Q: What does HSE give for the (10-10) surface of hexagonal BaIrO$_3$ (space group P6$_3$mc) (4.9 Å thick film)?
A: The work function is 3.12 eV.

Task: estimate the HSE result for the (101) surface of Mg3Au2Zn (space group P4/mmm) (9.4 Å film).
Answer: work function 3.87 eV

Q: What does BEEF-vdW give for a (0 1 0)-oriented surface of orthorhombic SrPtCuAl5 (space group Imm2) (7.3 Å film)?
A: The work function is 4.03 eV.

Task: estimate the GGA-PBEsol result for the (010) surface of monoclinic Hf$_3$BSe$_3$ (space group P2$_1$/m) (8.9 Å thick film).
Answer: work function 4.72 eV

Q: What does GGA-PBEsol give for the (110) surface of ScZr4N5 (space group I4/m) (10.1 Å film)?
A: The work function is 2.47 eV.

Q: What does GGA-PBEsol give for the (10-10) surface of hexagonal Ti$_3$Ir$_2$Ge$_3$ (space group P-62m) (12.2 Å thick film)?
A: The work function is 4.63 eV.

Task: estimate the HSE result for a (100)-oriented film of SrCuZnGe$_2$ (film thickness ~9 Å, plane indexed on the ordered lattice, In replacing the outermost Zn atoms).
Answer: work function 3.82 eV

Task: estimate the r²SCAN result for a (10-11)-oriented film of FeSn (thickness of about 8 Å, with substitution of the outermost Sn by Ge) (remark: doubtful).
Answer: work function 4.53 eV

Q: What does r²SCAN give for the (100) surface of La2Ni2Ga (space group Cmmm) (7.9 Å film)?
A: The work function is 2.85 eV.

Q: What does r²SCAN+rVV10 give for the (110) surface of Ti2NbC2N (space group I4mm) (13.0 Å film)?
A: The work function is 3.61 eV.

Q: What does GGA-PBEsol give for a neutral Hf vacancy defect (Vac$_{Hf}$) (next to 3 Se and 3 Te) in a sheet of Hf$_2$TiSe$_4$Te$_2$ (27 atoms/cell) (remark: doubtful)?
A: The work function is 5.30 eV.

Task: estimate the r²SCAN result for the (0001) surface of trigonal RuCu$_2$Al$_6$ (space group P-3m1) (10.2 Å thick film).
Answer: work function 4.05 eV

Task: estimate the r²SCAN result for the (100) surface of orthorhombic ordered Mg$_{0.75}$Zn$_{0.25}$Ga (space group Immm) (6.0 Å thick film).
Answer: work function 3.38 eV

Q: What does GGA-PBEsol give for the (11-20) surface of Y2SnC (space group P63/mmc) (9.0 Å film)?
A: The work function is 2.85 eV.

Task: estimate the rVV10 result for a (010) film of HfAuN (about 10 Å thick (on the ordered crystal's own axes)).
Answer: work function 4.25 eV

Q: What does HSE give for a (110)-oriented film of CaLaCuGa (approximately 10 Å thick)?
A: The work function is 2.99 eV.

Q: What does vdW-DF-C09 give for the (100) surface of Co2PdSi2 (space group P4/mbm) (6.6 Å film)?
A: The work function is 4.78 eV.

Task: estimate the r²SCAN result for a 2D sheet of monoclinic TiNiSnS$_3$ (space group P2$_1$/m) (2-layer stack).
Answer: work function 4.02 eV

Q: What does GGA-PBEsol give for the (100) surface of YSc2N3 (space group P4/nmm) (8.2 Å film)?
A: The work function is 2.52 eV.

Q: What does GGA-PBEsol give for a (0001)-oriented film of Fe (approximately 8 Å thick)?
A: The work function is 5.35 eV.

Q: What does r²SCAN give for a (110)-oriented film of Ti$_3$RhPt$_2$ (~8 Å slab cut parallel to {110} of the tetragonal parent structure, with Au occupying the outermost Pt sites)?
A: The work function is 4.35 eV.

Task: estimate the r²SCAN+SOC result for the (100) surface of orthorhombic UBN (space group Cmcm) (5.3 Å thick film).
Answer: work function 3.46 eV

Q: What does rev-vdW-DF2 give for the (001) surface of monoclinic Pt$_2$Pd$_2$Sn (space group C2/m) (13.3 Å thick film)?
A: The work function is 5.39 eV.

Q: What does LDA give for the (11-20) surface of rhombohedral SrZn$_3$ (space group R-3m) (8.6 Å thick film)?
A: The work function is 3.68 eV.